First-principles data

4H-silicon carbide (P63mc), Va_C–Ti_Si complex, most favourable atomic arrangement for each defect charge by HSE (remark: not checked against measurements) => thermodynamic transition level ε(+2/+1) relative to the valence band maximum at a hydrostatic volumetric strain of -1.5% 0.850 eV, thermodynamic transition level ε(+2/+1) relative to the valence band maximum at a hydrostatic volumetric strain of +1.5% 0.877 eV, (+2/+1) charge transition level above the VBM at -2% biaxial strain in the (001) plane 0.636 eV, (+2/+1) charge transition level above the VBM at +2% biaxial strain in the (001) plane 0.887 eV, ε(+2/+1) − E_VBM for the lowest-energy orientation under [100] uniaxial stress at -1% strain 0.757 eV, ε(+2/+1) − E_VBM for the lowest-energy orientation under [100] uniaxial stress at +1% strain 0.848 eV
rutile tin dioxide (P42/mnm), point defect Os_Sn, most favourable atomic arrangement for each defect charge by HSE (remark: the supercell may bias an open shell's anisotropy; not checked against measurements) => thermodynamic transition level ε(+1/0) relative to the valence band maximum at a hydrostatic volumetric strain of -1.5% 2.185 eV, thermodynamic transition level ε(+1/0) relative to the valence band maximum at a hydrostatic volumetric strain of +1.5% 2.152 eV, (+1/0) charge transition level above the VBM at -2% biaxial strain in the (001) plane 2.153 eV, (+1/0) charge transition level above the VBM at +2% biaxial strain in the (001) plane 2.211 eV, thermodynamic transition level ε(+1/0) relative to the valence band maximum, uniaxial stress along [100] giving -1% strain 2.167 eV, thermodynamic transition level ε(+1/0) relative to the valence band maximum, uniaxial stress along [100] giving +1% strain 2.173 eV
3C-gallium phosphide, O_P–Mg_Ga complex, most favourable atomic arrangement for each defect charge by HSE (remark: not checked against measurements) => thermodynamic transition level ε(0/-1) relative to the valence band maximum at a hydrostatic volumetric strain of -1.5% 1.695 eV, thermodynamic transition level ε(0/-1) relative to the valence band maximum at a hydrostatic volumetric strain of +1.5% 1.600 eV, ε(0/-1) − E_VBM at -2% (001) biaxial strain, lowest-energy orientation 1.524 eV, ε(0/-1) − E_VBM at +2% (001) biaxial strain, lowest-energy orientation 1.389 eV, ε(0/-1) − E_VBM for the lowest-energy orientation under [110] uniaxial stress at -1% strain 1.562 eV, ε(0/-1) − E_VBM for the lowest-energy orientation under [110] uniaxial stress at +1% strain 1.552 eV
carbon (Fd-3m), H_i–S_C complex, most favourable atomic arrangement for each defect charge by HSE => thermodynamic transition level ε(+1/0) relative to the valence band maximum at a hydrostatic volumetric strain of -1.5% 4.073 eV, thermodynamic transition level ε(+1/0) relative to the valence band maximum at a hydrostatic volumetric strain of +1.5% 4.027 eV, ε(+1/0) − E_VBM at -2% (001) biaxial strain, lowest-energy orientation 3.842 eV, ε(+1/0) − E_VBM at +2% (001) biaxial strain, lowest-energy orientation 3.566 eV, ε(+1/0) − E_VBM for the lowest-energy orientation under [110] uniaxial stress at -1% strain 3.943 eV, ε(+1/0) − E_VBM for the lowest-energy orientation under [110] uniaxial stress at +1% strain 3.819 eV
monoclinic zirconia, Ta_Zr–Ga_Zr complex, most favourable atomic arrangement for each defect charge by HSE (remark: the supercell may bias an open shell's anisotropy; its two charges lie on unlike sites or axes; not checked against measurements) => thermodynamic transition level ε(0/-1) relative to the valence band maximum at a hydrostatic volumetric strain of -1.5% 4.896 eV, thermodynamic transition level ε(0/-1) relative to the valence band maximum at a hydrostatic volumetric strain of +1.5% 4.831 eV, (0/-1) charge transition level above the VBM at -2% biaxial strain in the (001) plane 5.000 eV, (0/-1) charge transition level above the VBM at +2% biaxial strain in the (001) plane 4.780 eV, thermodynamic transition level ε(0/-1) relative to the valence band maximum, uniaxial stress along [100] giving -1% strain 4.907 eV, thermodynamic transition level ε(0/-1) relative to the valence band maximum, uniaxial stress along [100] giving +1% strain 4.801 eV
wurtzite BeO (P63mc), F on O's site next to a vacancy of Be, in its lowest form at each charge by HSE (remark: not checked against measurements) => thermodynamic transition level ε(0/-1) relative to the valence band maximum at a hydrostatic volumetric strain of -1.5% 1.822 eV, thermodynamic transition level ε(0/-1) relative to the valence band maximum at a hydrostatic volumetric strain of +1.5% 1.791 eV, (0/-1) charge transition level above the VBM at -2% biaxial strain in the (001) plane 1.868 eV, (0/-1) charge transition level above the VBM at +2% biaxial strain in the (001) plane 1.652 eV, ε(0/-1) − E_VBM for the lowest-energy orientation under [100] uniaxial stress at -1% strain 1.838 eV, ε(0/-1) − E_VBM for the lowest-energy orientation under [100] uniaxial stress at +1% strain 1.785 eV
ferroelectric orthorhombic hafnium oxide, Sc_Hf–Mg_Hf complex, most favourable atomic arrangement for each defect charge by HSE (remark: the pair may not be bound; its two charges lie on unlike sites or axes; not checked against measurements) => thermodynamic transition level ε(-1/-3) relative to the valence band maximum at a hydrostatic volumetric strain of -1.5% 1.727 eV, thermodynamic transition level ε(-1/-3) relative to the valence band maximum at a hydrostatic volumetric strain of +1.5% 1.684 eV, (-1/-3) charge transition level above the VBM at -2% biaxial strain in the (001) plane 1.771 eV, (-1/-3) charge transition level above the VBM at +2% biaxial strain in the (001) plane 1.613 eV, thermodynamic transition level ε(-1/-3) relative to the valence band maximum, uniaxial stress along [100] giving -1% strain 1.726 eV, thermodynamic transition level ε(-1/-3) relative to the valence band maximum, uniaxial stress along [100] giving +1% strain 1.681 eV
diamond-cubic Ge (Fd-3m), Rh on Ge's site, in its lowest form at each charge by HSE => thermodynamic transition level ε(+1/0) relative to the valence band maximum at a hydrostatic volumetric strain of -1.5% 0.320 eV, thermodynamic transition level ε(+1/0) relative to the valence band maximum at a hydrostatic volumetric strain of +1.5% 0.323 eV, ε(+1/0) − E_VBM at -2% (001) biaxial strain, lowest-energy orientation 0.103 eV, ε(+1/0) − E_VBM at +2% (001) biaxial strain, lowest-energy orientation 0.086 eV, ε(+1/0) − E_VBM for the lowest-energy orientation under [110] uniaxial stress at -1% strain 0.226 eV, ε(+1/0) − E_VBM for the lowest-energy orientation under [110] uniaxial stress at +1% strain 0.220 eV
cubic BAs (F-43m), Ti on B's site, in its lowest form at each charge by HSE (remark: not checked against measurements) => thermodynamic transition level ε(+1/0) relative to the valence band maximum at a hydrostatic volumetric strain of -1.5% 0.621 eV, thermodynamic transition level ε(+1/0) relative to the valence band maximum at a hydrostatic volumetric strain of +1.5% 0.438 eV, ε(+1/0) − E_VBM at -2% (001) biaxial strain, lowest-energy orientation 0.520 eV, ε(+1/0) − E_VBM at +2% (001) biaxial strain, lowest-energy orientation 0.101 eV, ε(+1/0) − E_VBM for the lowest-energy orientation under [110] uniaxial stress at -1% strain 0.553 eV, ε(+1/0) − E_VBM for the lowest-energy orientation under [110] uniaxial stress at +1% strain 0.493 eV
θ-Al2O3 (C2/m), Mg on Al's site next to Si on Al's site, in its lowest form at each charge by HSE (remark: the pair may not be bound; not checked against measurements) => thermodynamic transition level ε(0/-2) relative to the valence band maximum at a hydrostatic volumetric strain of -1.5% 6.589 eV, thermodynamic transition level ε(0/-2) relative to the valence band maximum at a hydrostatic volumetric strain of +1.5% 6.459 eV, (0/-2) charge transition level above the VBM at -2% biaxial strain in the (001) plane 6.524 eV, thermodynamic transition level ε(0/-2) relative to the valence band maximum, uniaxial stress along [100] giving -1% strain 6.547 eV, thermodynamic transition level ε(0/-2) relative to the valence band maximum, uniaxial stress along [100] giving +1% strain 6.501 eV
rhombohedral lanthanum aluminate (R-3c), point defect Ni_Al, most favourable atomic arrangement for each defect charge by HSE (remark: rough, as the host's stress is far from linear; the supercell may bias an open shell's anisotropy; not checked against measurements) => thermodynamic transition level ε(+1/0) relative to the valence band maximum at a hydrostatic volumetric strain of -1.5% 1.324 eV, thermodynamic transition level ε(+1/0) relative to the valence band maximum at a hydrostatic volumetric strain of +1.5% 1.213 eV, (+1/0) charge transition level above the VBM at +2% biaxial strain in the (001) plane 1.069 eV, ε(+1/0) − E_VBM for the lowest-energy orientation under [100] uniaxial stress at -1% strain 1.169 eV, ε(+1/0) − E_VBM for the lowest-energy orientation under [100] uniaxial stress at +1% strain 1.204 eV
cubic yttrium oxide (Ia-3), Zr_Y–Ca_Y complex, most favourable atomic arrangement for each defect charge by HSE (remark: the supercell may bias an open shell's anisotropy; not checked against measurements) => thermodynamic transition level ε(+1/0) relative to the valence band maximum at a hydrostatic volumetric strain of -1.5% 0.381 eV, thermodynamic transition level ε(+1/0) relative to the valence band maximum at a hydrostatic volumetric strain of +1.5% 0.416 eV, ε(+1/0) − E_VBM at -2% (001) biaxial strain, lowest-energy orientation 0.374 eV, ε(+1/0) − E_VBM at +2% (001) biaxial strain, lowest-energy orientation 0.428 eV, ε(+1/0) − E_VBM for the lowest-energy orientation under [110] uniaxial stress at -1% strain 0.399 eV, ε(+1/0) − E_VBM for the lowest-energy orientation under [110] uniaxial stress at +1% strain 0.397 eV